YAG (yttrium aluminum garnet) (Ia-3d), W replacing Y / DFT-r2SCAN (remark: the spin is unsure) / number of unpaired electrons per defect of charge +3 0.0 / number of unpaired electrons per defect of charge +2 1 / number of unpaired electrons per defect of charge +1 2 / number of unpaired electrons per defect of charge 0 1 / number of unpaired electrons per defect of charge -1 0.0 / local magnetic moment on the W atom in charge state +2, within its PAW sphere 0.92 μ_B